{"formula": "TaNb₂WSe₈", "sg": "Pmm2", "case": "neutral Se on the Ta site, vs. pure elements, 48 atoms/cell", "xc": "r2SCAN+D3(BJ)", "formation energy [eV]": 3.7}
{"formula": "ordered Hf₀.₅Ti₀.₅N", "sg": "R3̄m", "case": "neutral Ti on the Hf site, vs. pure elements, 28 atoms/cell", "xc": "PBEsol", "formation energy [eV]": -0.1}
{"formula": "In₄Al₃P₂As₅", "sg": "Cm", "case": "neutral vacancy on the Al sublattice (next to 1 As and 3 P), vs. pure elements, 56 atoms/cell", "xc": "r2SCAN", "formation energy [eV]": 4.0}
{"formula": "ordered SnS₀.₇₅SeTe₀.₂₅", "sg": "Pm", "case": "neutral vacancy on the S sublattice (site 1 of 3), vs. pure elements, 24 atoms/cell", "xc": "r2SCAN+D3(BJ)", "formation energy [eV]": 1.7}
{"formula": "BSF", "sg": "P2₁/m", "case": "neutral vacancy on the F sublattice, vs. pure elements, 24 atoms/cell", "xc": "r2SCAN+D3(BJ)", "formation energy [eV]": 5.9}
{"formula": "V₅Mo₄", "sg": "I4/mmm", "case": "neutral Mo on the vanadium site (next to 4 Mo and 4 V), Mo-rich limit, 27-atom supercell", "xc": "PET-OMat-S (machine-learned potential)", "formation energy [eV]": -0.3}
{"formula": "CuGaBr₄", "sg": "I4̄", "case": "neutral Ga on the Cu site, vs. pure elements, 30 atoms/cell", "xc": "PET-OMat-S (machine-learned potential)", "formation energy [eV]": -0.2}
{"formula": "Ba2SrB2O6", "sg": "C2/m", "case": "neutral Li interstitial, 33-atom cell, from the pure elements", "xc": "TM", "remark": "doubtful: it includes the strain energy of another functional's geometry", "formation energy [eV]": 1.3}
{"formula": "Ta3NbCo8", "sg": "P-4m2", "case": "neutral Ta vacancy (next to 12 Co, 2 Nb and 2 Ta), 24-atom cell, from the pure elements", "xc": "r2SCAN+rVV10", "remark": "doubtful: it includes the strain energy of another functional's geometry", "formation energy [eV]": 2.8}
{"formula": "Ti₂CoNi₂Si₄", "sg": "P3̄m1", "case": "neutral vacancy on the Ni sublattice, vs. pure elements, 36 atoms/cell", "xc": "r2SCAN-L", "remark": "doubtful: it includes the strain energy of another functional's geometry", "formation energy [eV]": 2.0}
{"formula": "LaTl₅S₄", "sg": "P1̄", "case": "neutral interstitial O atom, vs. pure elements, 30 atoms/cell", "xc": "LDA", "remark": "doubtful: it includes the strain energy of another functional's geometry", "formation energy [eV]": -0.6}
{"formula": "KAgRuF6", "sg": "P312", "case": "neutral H interstitial, 27-atom cell, from the pure elements", "xc": "PBEsol", "formation energy [eV]": -0.2}